1. TiMoN2 (P3m1, #156), O-for-N substitution (site 2 of 4), 25% O: PBE largest single-site spin moment (m_max) 0.000 μB
2. hcp Ir (P63/mmc), (11-20) surface, 4.1 Å film: LDA electronic DOS in a window of about ±0.2 eV centered on the Fermi energy 1.795 states/eV per atom
3. WSSe (P-3m1, #164), sheet, 3 layers: PET-OMAD-S+D3(BJ) (machine-learned potential) cleaving energy 0.95 J m⁻²
4. Mn3Pd3Si2Ge (P-6): LDA ΔEf -0.30 eV atom⁻¹